ωB97M-V//ωB97X-D3(BJ) predicts that the gas-phase dissociative electron attachment e⁻ + V(NtBu)H3 → VH3 + NtBu⁻ (remark: not checked against measurements; unsure, as CCSD(T) disagrees; the double hybrid and the other functionals disagree) has a thermodynamic threshold energy at 0 K of 3.58 eV.
r²SCAN-D4//ωB97X-D3(BJ) predicts that the gas-phase dissociative electron attachment e⁻ + Pt(OH)(hfac) → Pt(hfac) + OH⁻ (hfac: hexafluoroacetylacetonato) (remark: not checked against measurements) has a thermodynamic threshold energy at 0 K of 2.05 eV.
CCSD(T)//ωB97X-D3(BJ) gives the electron-induced cleavage of a free NbF5(OH2) molecule into neutral NbF5, the H2O⁺ fragment ion and 2 outgoing electrons (remark: not checked against measurements) a thermodynamic threshold energy at 0 K of 13.36 eV.
B2GP-PLYP-D3(BJ)//ωB97X-D3(BJ) predicts that the gas-phase loss of neutral pyridine from TiCl4(py) on electron-impact ionization, giving TiCl4⁺ and 2 outgoing electrons (py: pyridine) (remark: not checked against measurements) has a thermodynamic threshold energy at 0 K of 12.02 eV.